{"formula": "Li5NBr2", "sg": "Immm, no. 71", "case": "at 8 GPa", "xc": "HISS", "computed bandgap [eV]": 3.97}
{"formula": "Li2PbGeSe3S", "sg": "Cm", "xc": "GW (G0W0@r²SCAN)", "remark": "doubtful: the result may have an error that comes from the set-up or the analysis", "computed bandgap [eV]": 2.64}
{"formula": "Pb4GeSn3", "sg": "Cmm2, no. 35", "case": "+1.2% uniaxial strain along [001]", "xc": "PBEsol", "mean atomic volume [A^3/atom]": 36.5}
{"formula": "TaTiSiC3", "sg": "P3m1", "xc": "HSE06", "mean atomic volume [A^3/atom]": 12.5}
{"formula": "SrAc2S2H4", "sg": "I4/mmm, no. 139", "xc": "PBEsol", "remark": "without LO-TO splitting", "ω_max(Γ) [1/cm]": 1005}
{"formula": "PbMgSeTe", "sg": "R3m, no. 160", "xc": "PET-MAD-S 1.6 (machine-learned potential)", "remark": "without LO-TO splitting", "ω_max(Γ) [1/cm]": 204}
{"formula": "CdZrSeO6", "sg": "P312", "xc": "LDA", "arithmetic mean of the Voigt and Reuss shear moduli [GPa]": 44.61, "Hill Young's modulus EH [GPa]": 120.2, "stiffness matrix element C11 [GPa]": 266.3, "stiffness matrix element C12 [GPa]": 158.9, "stiffness matrix element C13 [GPa]": 73.74}
{"formula": "ZrGa2-type TiAl2", "case": "-3% biaxial strain in the (100) plane", "xc": "HSE03", "lowest zone-center optical phonon frequency (negative if imaginary) [1/cm]": 220.9}
{"formula": "Ta8Cu", "sg": "I4/mmm, no. 139", "xc": "r²SCAN+D3(BJ)-ATM+SOC", "electronic DOS in a window of about ±0.2 eV centered on the Fermi energy [states/eV per atom]": 0.877}
{"formula": "Zr5Co", "sg": "P4/mmm", "xc": "r2SCAN", "electronic DOS in a window of about ±0.2 eV centered on the Fermi energy [states/eV per atom]": 1.065}
{"formula": "HfPt2Se5Te", "sg": "Cm", "xc": "rVV10", "remark": "without LO-TO splitting", "ω_max(Γ) [1/cm]": 224}
{"formula": "Al3NPAs", "sg": "Imm2, no. 44", "xc": "LDA", "electron effective mass m* [m₀]": 0.17}